Q: What does r2SCAN+rVV10 give for monoclinic (P21/c) HfO2 with Al on 6.25% of the cation sites, compensating vacancies on 1.56% of the O sites and uncompensated vacancies on 1.56% of the O sites (stress-free, one quasi-random Hf30Al2O62 cell) (remark: not checked against measurements)?
A: The energy referenced to the polar Pca21 structure is -21.5 meV per formula unit.

Task: estimate the DFT-HSE06 result for one Cl atom replacing one O atom in a-InGaZnO4 at a reduced density of 5.53 g/cm³ (O site, original bond lengths Ga–O 1.86 Å, Zn–O 1.94 Å, In–O 2.32 and 2.40 Å) (remark: a learned potential made the glass; not checked against measurements; one site in one model; the ion has left its site, so it's more like an interstitial near a neutral vacancy; includes a lasting rearrangement of the glass; a lower form of another sort isn't counted).
Answer: trap depth Ec − Et (+/−) -0.21 eV

Q: What does DFT-r2SCAN give for tetragonal SnO2 (P42/mnm) with 4.17% of the Sn atoms replaced by P (1.1×10²¹ cm⁻³) (host at its undoped r2SCAN lattice constants, with an ordered array of neutral impurities) (remark: not checked against measurements)?
A: The SOC-induced change in EF − E_CBM (undoped host, rigid-band approximation, same electron concentration) is -0.001 eV.

Task: estimate the DFT-HSE06 result for the complex formed by an O self-interstitial and a Sn-for-Si substitution in alpha-quartz silica (space group P3221) (charge +1, spin 1/2, about C1 symmetry, nucleus: O with 1 O at 1.32 Å and 1 Si at 1.74 Å, 1.32 Å from the atom with the most spin).
Answer: isotropic hyperfine parameter a for ¹⁷O -36.2 MHz, anisotropic part b of the ¹⁷O hyperfine interaction (A∥ = a_iso + 2b) -72.7 MHz, e²qQ/h for ¹⁷O -13.2 MHz, ηQ 0.53, spin density integrated over the atom's Voronoi cell 0.395 electrons and site-projected net spin of s character (PAW sphere) 0.007 electrons